Computed values

DFT (r2SCAN) run on RhRe₄Ti₅ (No. 123) finished: avg. Bader vol. (Ti) = 9.1 Å^3, avg. Bader vol. (Re) = 20.9 Å^3, avg. Bader vol. (Rh) = 20.1 Å^3
DFT (r2SCAN) run on YScMg (I4mm) finished: avg. Bader vol. (Y) = 24.7 Å^3, avg. Bader vol. (Sc) = 23.9 Å^3, avg. Bader vol. (Mg) = 29.8 Å^3
DFT (r2SCAN) run on AlCu₂BS₄ (No. 82) finished: avg. Bader vol. (Cu) = 13.4 Å^3, avg. Bader vol. (Al) = 5.2 Å^3, avg. Bader vol. (B) = 3.9 Å^3, avg. Bader vol. (S) = 23.3 Å^3
DFT (r2SCAN) run on In₄ZnBa (No. 63) finished: avg. Bader vol. (Ba) = 27.7 Å^3, avg. Bader vol. (Zn) = 19.7 Å^3, avg. Bader vol. (In) = 28.7 Å^3
DFT (r2SCAN) run on PtPd₂HgO₆ (No. 65) finished: avg. Bader vol. (Hg) = 16.4 Å^3, avg. Bader vol. (Pd) = 11.4 Å^3, avg. Bader vol. (Pt) = 16.9 Å^3, avg. Bader vol. (O) = 10.2 Å^3
r2SCAN+U run on Fe₄Cu₃SmO₁₂ (No. 204) finished: avg. Bader vol. (Sm) = 13.9 Å^3, avg. Bader vol. (Cu) = 9.1 Å^3, avg. Bader vol. (Fe) = 7.2 Å^3, avg. Bader vol. (O) = 10.9 Å^3
DFT (r2SCAN) run on YScCmSbO₇ (No. 74) finished: avg. Bader vol. (Y) = 12.5 Å^3, avg. Bader vol. (Sc) = 8.4 Å^3, average Bader volume of Cm = 16.9 Å^3, avg. Bader vol. (Sb) = 9.0 Å^3, avg. Bader vol. (O) = 13.6 Å^3
DFT (r2SCAN) run on Cu2TeSe (R3m) finished: avg. Bader vol. (Cu) = 15.2 Å^3, avg. Bader vol. (Te) = 32.0 Å^3, avg. Bader vol. (Se) = 27.1 Å^3
DFT (r2SCAN) run on Ru₅WZr₂B₂ (No. 127) finished: avg. Bader vol. (Zr) = 12.3 Å^3, avg. Bader vol. (W) = 14.5 Å^3, avg. Bader vol. (Ru) = 16.3 Å^3, avg. Bader vol. (B) = 7.9 Å^3
r2SCAN+rVV10 run on C5H5O2N3 (P21/m) finished: avg. Bader vol. (C) = 8.2 Å^3, avg. Bader vol. (H) = 5.5 Å^3, avg. Bader vol. (O) = 17.9 Å^3, avg. Bader vol. (N) = 11.0 Å^3
r2SCAN+rVV10 run on BiBa₂GeS₅ (No. 36) finished: avg. Bader vol. (Ba) = 26.2 Å^3, avg. Bader vol. (Bi) = 23.0 Å^3, avg. Bader vol. (Ge) = 15.9 Å^3, avg. Bader vol. (S) = 30.0 Å^3
DFT (r2SCAN) run on Sn₃MgBa (No. 119) finished: avg. Bader vol. (Ba) = 31.0 Å^3, avg. Bader vol. (Mg) = 9.0 Å^3, avg. Bader vol. (Sn) = 39.1 Å^3
DFT (r2SCAN) run on Sn₂Zn₄Ca₃ (No. 12) finished: avg. Bader vol. (Ca) = 14.6 Å^3, avg. Bader vol. (Zn) = 23.2 Å^3, avg. Bader vol. (Sn) = 35.9 Å^3
r2SCAN+rVV10 run on TlRb₅I₆ (No. 12) finished: avg. Bader vol. (Rb) = 30.6 Å^3, avg. Bader vol. (Tl) = 35.5 Å^3, avg. Bader vol. (I) = 62.2 Å^3
DFT (r2SCAN) run on Al₄Mg₂Sr₃ (No. 12) finished: avg. Bader vol. (Sr) = 22.0 Å^3, avg. Bader vol. (Mg) = 11.9 Å^3, avg. Bader vol. (Al) = 42.4 Å^3
r2SCAN+rVV10 run on C₁₅H₁₈N₂O (No. 2) finished: avg. Bader vol. (C) = 9.7 Å^3, avg. Bader vol. (H) = 6.5 Å^3, avg. Bader vol. (O) = 14.3 Å^3, avg. Bader vol. (N) = 14.2 Å^3
DFT (r2SCAN) run on TiLu₂O₅ (No. 15) finished: avg. Bader vol. (Lu) = 12.2 Å^3, avg. Bader vol. (Ti) = 6.9 Å^3, avg. Bader vol. (O) = 13.8 Å^3
r2SCAN+rVV10 run on AgRbCsP (No. 40) finished: avg. Bader vol. (Cs) = 36.1 Å^3, avg. Bader vol. (Rb) = 29.1 Å^3, avg. Bader vol. (Ag) = 28.5 Å^3, avg. Bader vol. (P) = 35.4 Å^3
DFT (r2SCAN) run on TlSc₂ (No. 194) finished: avg. Bader vol. (Sc) = 14.4 Å^3, avg. Bader vol. (Tl) = 40.2 Å^3
DFT (r2SCAN) run on Co₁₂CeB₆ (No. 166) finished: avg. Bader vol. (Ce) = 18.3 Å^3, avg. Bader vol. (Co) = 10.2 Å^3, avg. Bader vol. (B) = 7.7 Å^3
r2SCAN+rVV10 run on UHgAgBr₆ (No. 163) finished: avg. Bader vol. (Ag) = 19.4 Å^3, avg. Bader vol. (Hg) = 22.7 Å^3, avg. Bader vol. (U) = 21.8 Å^3, avg. Bader vol. (Br) = 35.4 Å^3
DFT (r2SCAN) run on NiMgLaGe₂ (No. 129) finished: avg. Bader vol. (La) = 22.2 Å^3, avg. Bader vol. (Mg) = 7.2 Å^3, avg. Bader vol. (Ni) = 14.7 Å^3, avg. Bader vol. (Ge) = 27.0 Å^3
DFT (r2SCAN) run on Ag₃TlCl₂F₆ (No. 12) finished: avg. Bader vol. (Tl) = 15.9 Å^3, avg. Bader vol. (Ag) = 17.0 Å^3, avg. Bader vol. (Cl) = 25.6 Å^3, avg. Bader vol. (F) = 15.0 Å^3
r2SCAN+U+rVV10 run on NpCrCl₆ (No. 12) finished: avg. Bader vol. (Cr) = 9.3 Å^3, avg. Bader vol. (Np) = 20.6 Å^3, avg. Bader vol. (Cl) = 29.2 Å^3
r2SCAN+rVV10 run on C16H8Br2N2 (Cc) finished: avg. Bader vol. (C) = 10.4 Å^3, avg. Bader vol. (H) = 6.2 Å^3, avg. Bader vol. (N) = 22.7 Å^3, avg. Bader vol. (Br) = 33.4 Å^3
DFT (r2SCAN) run on Pd₅ScGe (No. 123) finished: avg. Bader vol. (Sc) = 9.9 Å^3, avg. Bader vol. (Pd) = 17.8 Å^3, avg. Bader vol. (Ge) = 12.7 Å^3
DFT (r2SCAN) run on SrAg2GaAl (P4/nmm) finished: avg. Bader vol. (Sr) = 19.6 Å^3, avg. Bader vol. (Ag) = 27.4 Å^3, avg. Bader vol. (Ga) = 20.8 Å^3, avg. Bader vol. (Al) = 14.9 Å^3
DFT (r2SCAN) run on PtRh₂Co₂ (No. 12) finished: avg. Bader vol. (Co) = 10.3 Å^3, avg. Bader vol. (Rh) = 14.3 Å^3, avg. Bader vol. (Pt) = 16.7 Å^3
r2SCAN+rVV10 run on MgSb2Se4 (C2/m) finished: avg. Bader vol. (Mg) = 6.3 Å^3, avg. Bader vol. (Sb) = 22.2 Å^3, avg. Bader vol. (Se) = 32.7 Å^3
DFT (r2SCAN) run on ZnAgCa (No. 12) finished: avg. Bader vol. (Ca) = 14.9 Å^3, avg. Bader vol. (Ag) = 27.9 Å^3, avg. Bader vol. (Zn) = 22.6 Å^3
DFT (r2SCAN) run on HfAg₂F₈ (No. 164) finished: avg. Bader vol. (Ag) = 17.8 Å^3, avg. Bader vol. (Hf) = 9.8 Å^3, avg. Bader vol. (F) = 14.9 Å^3
r2SCAN+rVV10 run on RhBa₆I₃Br₂ (No. 12) finished: avg. Bader vol. (Ba) = 31.8 Å^3, avg. Bader vol. (Rh) = 49.8 Å^3, avg. Bader vol. (I) = 53.2 Å^3, avg. Bader vol. (Br) = 40.6 Å^3